DFT results

r²SCAN+rVV10 run on monoclinic Sn3Te3Se [P21/m, monoclinic] finished: plasma frequency = 2.79 eV, rms band velocity at the Fermi level = 5.00 ×10⁵ m/s, product of resistivity and mean free path = 32.9 ×10⁻¹⁶ Ω m², minimum plasma frequency = 2.55 eV, maximum Drude plasma frequency = 3.00 eV, resistivity × MFP along the best axis = 28.5 ×10⁻¹⁶ Ω m²
r²SCAN+rVV10 run on cubic BaCaAuBi [F-43m, cubic] finished: average Bader volume of Ba = 26.6 Å3, average Bader volume of Ca = 16.2 Å3, average Bader volume of Au = 36.7 Å3, average Bader volume of Bi = 45.7 Å3